DFT results

Crystal; System; Functional; Remark; Result
amorphous Si3N4 surface with 4.3 NH2 nm⁻² and 4.3 NH nm⁻²; "reaction RuCpEt(CO)2 → RuC9H10O2* (in which the surface's Si-N bond parts; RuCpEt(CO)2 = dicarbonyl(cyclopentadienyl)(ethyl)ruthenium) at a full inhibitor layer of acetic acid (bound by AcOH + NH2* → C2H3O2* + NH3; 4.3 per nm²), in-plane cell area 1.16 nm², pressure of the gas 10 Pa"; transition-state theory on optB88-vdW//r2SCAN+rVV10; "not checked against measurements; its edge-sharing tetrahedra may be unusually reactive; one patch of a glass that a learned potential made; the product can fall back, so it assumes a further step that takes 1 s; the slab has a lower form; with estimated vibrations"; "log10 of the net rate per site in s⁻¹, ignoring competing reactions (150 °C) -13.4; log10 of the net rate per site in s⁻¹, ignoring competing reactions (250 °C) -11.6; log10 of the net rate per site in s⁻¹, ignoring competing reactions (350 °C) -11.7"
bare Ru(0001); "reaction Hf(NMe2)4 → C8H23HfN4* + H* (by C-H scission; Hf(NMe2)4 = tetrakis(dimethylamido)hafnium) at a full inhibitor layer of pivalic acid (bound by tBuCOOH → C5H9O2* + ½ H2; 3.8 per nm²), less one molecule per cell,, 1.57 nm² cell, gas at 10 Pa"; transition-state theory on rev-vdW-DF2//r2SCAN+rVV10; "not checked against measurements; assumes that the H is carried off; the inhibitors move aside, over an unknown barrier; with estimated vibrations"; "log10 of the net rate per site in s⁻¹, ignoring competing reactions (150 °C) -5.0; log10 of the net rate per site in s⁻¹, ignoring competing reactions (250 °C) -5.3; log10 of the net rate per site in s⁻¹, ignoring competing reactions (350 °C) -5.5"
amorphous SiO2 film surface with an areal OH density of 4.1/nm²; "reaction [C2H3O2]* + Mo(NtBu)2(NMe2)2 → NMe2* + [C2H3O2]Mo(NtBu)2(NMe2) (Mo(NtBu)2(NMe2)2 = bis(tert-butylimido)bis(dimethylamido)molybdenum) at a full inhibitor layer of acetic acid (bound by AcOH + OH* → C2H3O2* + H2O; 3.4 per nm²), in-plane cell area 1.45 nm², pressure of the gas 10 Pa"; transition-state theory on HSE06-D3(BJ)//r2SCAN+rVV10; "not checked against measurements; from a constrained structure, not a true saddle; one patch of a glass that a learned potential made; the slab has a lower form; with estimated vibrations"; "log10 of the net rate per site in s⁻¹, ignoring competing reactions (150 °C) -11.5; log10 of the net rate per site in s⁻¹, ignoring competing reactions (250 °C) -10.1; log10 of the net rate per site in s⁻¹, ignoring competing reactions (350 °C) -9.2"
amorphous Al2O3 film surface with an areal OH density of 7.2/nm²; reaction Si(nPr)Cl3 → SiC3H7Cl2* + Cl* (Si(nPr)Cl3 = trichloro(propyl)silane), in-plane cell area 1.11 nm², pressure of the gas 10 Pa; transition-state theory on ωB97M-V//r2SCAN+rVV10; "r2SCAN+rVV10 missed its lab check on sticking probabilities; includes a surface proton's move; one patch of a glass that a learned potential made; other bonds change too; the product can fall back, so it assumes a further step that takes 1 s; the slab has a lower form; with estimated vibrations"; "log10 of the net rate per site in s⁻¹, ignoring competing reactions (150 °C) 2.4; log10 of the net rate per site in s⁻¹, ignoring competing reactions (250 °C) 0.1; log10 of the net rate per site in s⁻¹, ignoring competing reactions (350 °C) -2.3; log10 of the net rate per site in s⁻¹, ignoring competing reactions (450 °C) -4.1"